Relaxed structures from a DFT study of these cases:
- Ga in place of one Ni atom 0.1 Å below the Ni/Si-terminated NiSi(010) surface; axes b < a < c
- Ga in place of one Ni atom 1.6 Å below the Ni/Si-terminated NiSi(010) surface; axes b < a < c
- Ga in place of one Ni atom 3.3 Å below the Ni/Si-terminated NiSi(010) surface; axes b < a < c
- Ga in place of one Ni atom 5.0 Å below the Ni/Si-terminated NiSi(010) surface; axes b < a < c

They can include metastable forms, forms that only their symmetry keeps from distorting, and reference structures, such as a clean host or a free molecule. Many lattices were held, and may come from another functional. Learned potentials proposed many of the starting structures, and made any amorphous part.

A slab (1 Ga, 27 Ni and 28 Si atoms), relaxed in rev-vdW-DF2 with the first 16 atoms held:
56
Lattice="7.6088 0 0 -0.6272 7.5829 0 0 0 23.6" pbc="T T F"
Ni 6.301 1.15 5.5
Ni 0.941 2.583 5.5
Si 3.208 2.787 5.5
Si 6.317 3.427 5.5
Ni 2.183 4.942 5.5
Ni 4.431 6.374 5.5
Si 6.699 6.578 5.5
Si 2.199 7.218 5.5
Si 4.782 0.365 7.181
Si 0.283 1.005 7.181
Ni 2.55 1.209 7.181
Ni 4.799 2.641 7.181
Si 0.664 4.156 7.181
Si 3.774 4.796 7.181
Ni 6.041 5 7.181
Ni 0.681 6.433 7.181
Si 3.192 2.791 8.839
Si 6.318 3.415 8.837
Si 6.689 6.579 8.839
Si 2.204 7.211 8.842
Ni 6.289 1.137 8.87
Ni 0.927 2.574 8.877
Ni 2.175 4.935 8.872
Ni 4.42 6.366 8.881
Si 4.766 0.365 10.543
Si 0.285 0.98 10.523
Ni 2.559 1.208 10.535
Ni 4.792 2.641 10.516
Si 0.643 4.173 10.522
Si 3.766 4.775 10.543
Ni 6.039 5.003 10.517
Ni 0.686 6.445 10.525
Ni 6.301 1.151 12.201
Ni 0.936 2.567 12.154
Si 3.198 2.795 12.218
Si 6.282 3.41 12.186
Ni 2.166 4.931 12.204
Ni 4.421 6.369 12.191
Si 6.699 6.573 12.209
Si 2.212 7.21 12.229
Si 0.348 0.965 13.802
Si 0.588 4.088 13.849
Ni 6.003 4.995 13.794
Si 4.913 0.437 13.907
Ni 2.627 1.162 13.942
Ni 4.733 2.713 13.933
Ni 0.668 6.424 13.891
Si 3.711 4.894 13.975
Ni 0.807 2.417 15.452
Si 3.044 2.922 15.492
Ni 1.911 4.923 15.499
Ni 4.719 6.479 15.457
Si 2.495 7.094 15.48
Si 6.303 3.342 15.559
Si 7.053 5.661 15.824
Ga 6.768 0.688 16.183

A slab (1 Ga, 27 Ni and 28 Si atoms), relaxed in rev-vdW-DF2 with the first 16 atoms held:
56
Lattice="7.6088 0 0 -0.6272 7.5829 0 0 0 23.6" pbc="T T F"
Ni 6.301 1.15 5.5
Ni 0.941 2.583 5.5
Si 3.208 2.787 5.5
Si 6.317 3.427 5.5
Ni 2.183 4.942 5.5
Ni 4.431 6.374 5.5
Si 6.699 6.578 5.5
Si 2.199 7.218 5.5
Si 4.782 0.365 7.181
Si 0.283 1.005 7.181
Ni 2.55 1.209 7.181
Ni 4.799 2.641 7.181
Si 0.664 4.156 7.181
Si 3.774 4.796 7.181
Ni 6.041 5 7.181
Ni 0.681 6.433 7.181
Si 3.195 2.79 8.835
Si 6.322 3.412 8.834
Si 6.692 6.582 8.843
Si 2.202 7.203 8.836
Ni 6.295 1.138 8.869
Ni 0.928 2.574 8.875
Ni 2.172 4.929 8.875
Ni 4.423 6.363 8.872
Si 4.768 0.369 10.523
Si 0.286 0.99 10.538
Ni 2.554 1.21 10.507
Ni 4.803 2.643 10.511
Si 0.642 4.157 10.534
Si 3.777 4.768 10.524
Ni 6.043 4.999 10.515
Ni 0.682 6.44 10.537
Ni 6.304 1.143 12.205
Ni 0.919 2.58 12.189
Si 3.18 2.792 12.184
Si 6.298 3.421 12.205
Ni 2.184 4.938 12.175
Ni 4.423 6.355 12.169
Si 6.676 6.563 12.202
Si 2.218 7.231 12.205
Si 4.823 0.392 13.837
Ni 4.752 2.656 13.842
Ni 0.688 6.42 13.8
Si 0.252 0.975 13.943
Ni 2.578 1.196 13.886
Si 0.666 4.181 13.869
Si 3.774 4.822 13.911
Ni 6.033 4.961 13.921
Ni 0.965 2.551 15.342
Si 6.433 3.094 15.349
Ni 2.167 4.909 15.43
Ni 4.421 6.479 15.465
Si 6.669 6.666 15.469
Si 2.187 7.163 15.521
Si 3.178 2.834 15.596
Ga 4.966 1.221 16.539

A slab (1 Ga, 27 Ni and 28 Si atoms), relaxed in rev-vdW-DF2 with the first 16 atoms held:
56
Lattice="7.6088 0 0 -0.6272 7.5829 0 0 0 23.6" pbc="T T F"
Ni 6.301 1.15 5.5
Ni 0.941 2.583 5.5
Si 3.208 2.787 5.5
Si 6.317 3.427 5.5
Ni 2.183 4.942 5.5
Ni 4.431 6.374 5.5
Si 6.699 6.578 5.5
Si 2.199 7.218 5.5
Si 4.782 0.365 7.181
Si 0.283 1.005 7.181
Ni 2.55 1.209 7.181
Ni 4.799 2.641 7.181
Si 0.664 4.156 7.181
Si 3.774 4.796 7.181
Ni 6.041 5 7.181
Ni 0.681 6.433 7.181
Si 3.192 2.786 8.837
Si 6.326 3.423 8.84
Si 6.683 6.579 8.838
Si 2.199 7.21 8.844
Ni 6.295 1.141 8.877
Ni 0.931 2.572 8.877
Ni 2.173 4.928 8.874
Ni 4.418 6.366 8.872
Si 4.76 0.36 10.534
Si 0.294 0.993 10.54
Ni 2.555 1.207 10.543
Ni 4.807 2.644 10.504
Si 0.634 4.147 10.542
Si 3.778 4.791 10.529
Ni 6.046 5.003 10.534
Ni 0.677 6.429 10.517
Ni 6.28 1.145 12.173
Ni 0.924 2.58 12.225
Si 3.213 2.816 12.153
Si 6.294 3.413 12.224
Ni 2.165 4.922 12.196
Ni 4.431 6.36 12.207
Si 6.711 6.587 12.224
Si 2.216 7.185 12.189
Si 0.152 1.029 13.936
Ni 4.729 2.606 13.913
Si 0.65 4.215 13.895
Si 3.76 4.768 13.897
Ni 6.049 4.977 13.866
Ni 0.695 6.516 13.884
Si 4.952 0.269 13.967
Ga 2.6 1.267 14.211
Ni 0.946 2.627 15.434
Ni 2.136 4.964 15.459
Ni 4.506 6.209 15.519
Ni 6.272 1.123 15.58
Si 6.328 3.423 15.576
Si 6.75 6.625 15.593
Si 3.343 3.119 15.888
Si 2.47 7.114 15.939

A slab (1 Ga, 27 Ni and 28 Si atoms), relaxed in rev-vdW-DF2 with the first 16 atoms held:
56
Lattice="7.6088 0 0 -0.6272 7.5829 0 0 0 23.6" pbc="T T F"
Ni 6.301 1.15 5.5
Ni 0.941 2.583 5.5
Si 3.208 2.787 5.5
Si 6.317 3.427 5.5
Ni 2.183 4.942 5.5
Ni 4.431 6.374 5.5
Si 6.699 6.578 5.5
Si 2.199 7.218 5.5
Si 4.782 0.365 7.181
Si 0.283 1.005 7.181
Ni 2.55 1.209 7.181
Ni 4.799 2.641 7.181
Si 0.664 4.156 7.181
Si 3.774 4.796 7.181
Ni 6.041 5 7.181
Ni 0.681 6.433 7.181
Si 3.19 2.781 8.842
Si 6.324 3.41 8.826
Si 6.688 6.589 8.83
Si 2.204 7.219 8.848
Ni 6.292 1.141 8.866
Ni 0.933 2.564 8.883
Ni 2.173 4.937 8.861
Ni 4.418 6.367 8.877
Si 4.779 0.382 10.524
Si 0.29 0.974 10.526
Ni 4.795 2.649 10.506
Si 0.637 4.175 10.505
Si 3.761 4.767 10.526
Ni 6.042 5.009 10.477
Ni 0.688 6.444 10.508
Ni 2.559 1.19 10.583
Ni 4.43 6.358 12.129
Ni 6.341 1.142 12.189
Ni 0.934 2.586 12.159
Si 3.19 2.756 12.212
Si 6.352 3.442 12.152
Ni 2.145 4.932 12.182
Si 6.684 6.549 12.2
Si 2.138 7.229 12.307
Si 4.639 0.476 13.701
Si 0.502 1.001 13.811
Ni 4.84 2.714 13.764
Si 3.811 4.789 13.76
Ni 6.08 4.968 13.888
Ni 0.643 6.361 13.899
Si 0.712 4.085 13.952
Ni 6.271 1.105 15.144
Ni 4.348 6.469 15.329
Si 2.196 7.313 15.259
Ga 3.123 2.393 15.389
Ni 2.339 4.897 15.449
Ni 0.795 2.497 15.493
Si 6.603 6.713 15.479
Si 6.298 3.301 15.558
Si 4.519 4.573 16.449

A slab (1 Ga, 27 Ni and 28 Si atoms), relaxed in rev-vdW-DF2 with the first 16 atoms held:
56
Lattice="7.6088 0 0 -0.6272 7.5829 0 0 0 23.6" pbc="T T F"
Ni 6.301 1.15 5.5
Ni 0.941 2.583 5.5
Si 3.208 2.787 5.5
Si 6.317 3.427 5.5
Ni 2.183 4.942 5.5
Ni 4.431 6.374 5.5
Si 6.699 6.578 5.5
Si 2.199 7.218 5.5
Si 4.782 0.365 7.181
Si 0.283 1.005 7.181
Ni 2.55 1.209 7.181
Ni 4.799 2.641 7.181
Si 0.664 4.156 7.181
Si 3.774 4.796 7.181
Ni 6.041 5 7.181
Ni 0.681 6.433 7.181
Si 3.187 2.784 8.847
Si 6.316 3.425 8.842
Si 6.688 6.559 8.837
Ni 6.277 1.142 8.852
Ni 0.927 2.573 8.888
Ni 2.18 4.942 8.872
Ni 4.418 6.365 8.887
Si 2.21 7.222 8.855
Si 0.259 0.903 10.452
Ni 4.811 2.631 10.498
Si 0.607 4.225 10.47
Ni 6.028 5.023 10.543
Si 4.793 0.356 10.57
Ni 2.557 1.206 10.586
Si 3.75 4.785 10.562
Ni 0.706 6.455 10.561
Ni 6.369 1.184 12.244
Ni 4.444 6.367 12.236
Ga 0.96 2.522 12.272
Si 3.381 2.798 12.261
Si 6.146 3.483 12.251
Ni 2.158 4.884 12.252
Si 6.716 6.603 12.266
Si 2.233 7.183 12.264
Si 4.835 0.368 13.937
Ni 2.571 1.204 13.917
Ni 6.037 5.011 13.943
Ni 4.796 2.646 14.023
Si 3.761 4.821 13.965
Ni 0.695 6.483 13.958
Si 0.255 0.916 14.11
Si 0.634 4.275 14.111
Ni 0.924 2.567 15.518
Ni 4.405 6.371 15.518
Ni 6.246 1.111 15.589
Si 3.161 2.86 15.631
Si 6.387 3.404 15.636
Ni 2.203 4.955 15.573
Si 2.291 7.237 15.629
Si 6.671 6.578 15.71

A slab (1 Ga, 27 Ni and 28 Si atoms), relaxed in rev-vdW-DF2 with the first 16 atoms held:
56
Lattice="7.6088 0 0 -0.6272 7.5829 0 0 0 23.6" pbc="T T F"
Ni 6.301 1.15 5.5
Ni 0.941 2.583 5.5
Si 3.208 2.787 5.5
Si 6.317 3.427 5.5
Ni 2.183 4.942 5.5
Ni 4.431 6.374 5.5
Si 6.699 6.578 5.5
Si 2.199 7.218 5.5
Si 4.782 0.365 7.181
Si 0.283 1.005 7.181
Ni 2.55 1.209 7.181
Ni 4.799 2.641 7.181
Si 0.664 4.156 7.181
Si 3.774 4.796 7.181
Ni 6.041 5 7.181
Ni 0.681 6.433 7.181
Ni 6.274 1.157 8.843
Si 3.207 2.867 8.767
Si 2.245 7.134 8.764
Ni 0.916 2.577 8.921
Si 6.286 3.436 8.881
Ni 2.144 4.911 8.914
Ni 4.438 6.34 8.889
Si 6.708 6.572 8.866
Si 4.924 0.301 10.583
Si 0.096 0.978 10.585
Ga 2.516 1.252 10.587
Ni 4.721 2.603 10.58
Si 0.605 4.183 10.579
Si 3.758 4.755 10.58
Ni 6.024 5.001 10.578
Ni 0.687 6.488 10.577
Ni 0.926 2.576 12.227
Ni 2.149 4.91 12.245
Ni 6.272 1.157 12.329
Si 6.279 3.43 12.275
Ni 4.438 6.342 12.27
Si 6.707 6.57 12.288
Si 3.227 2.876 12.408
Si 2.242 7.129 12.4
Si 4.785 0.365 14.002
Si 0.301 1.007 13.98
Ni 2.562 1.199 13.966
Ni 4.799 2.658 14.026
Si 0.659 4.15 13.964
Si 3.774 4.834 14.004
Ni 6.047 4.984 13.966
Ni 0.652 6.427 13.982
Ni 6.297 1.126 15.531
Ni 0.92 2.56 15.528
Ni 2.143 4.913 15.536
Si 3.164 2.855 15.646
Si 6.409 3.412 15.64
Ni 4.397 6.363 15.562
Si 6.655 6.632 15.634
Si 2.244 7.192 15.644
